DFT results

Compound	Case	Theory	Remark	Cartesian force constant between the bond's two atoms (along the bond) [eV/Å²]
saturated AlN(101̄0) with one Al–NH₂ bond per topmost Al and one N–H bond per topmost N	band of the antisymmetric N-H stretch of NH2 bonded to Al (one mode per cell) at the reacting site after the step N-H* + Hf(NEtMe)4 → N-Hf(NEtMe)3* + HNEtMe, 0.9 nm² supercell	r²SCAN+rVV10	noisy force constants; the product may have lower forms	41.6